First-principles data

## Hf2SnSSe5 in P3m1
r²SCAN+rVV10 results
theoretical direct band gap: 1.408 eV

## YPd2Zn3 in No. 191
PBEsol results
theoretical energy band gap: 0.00 eV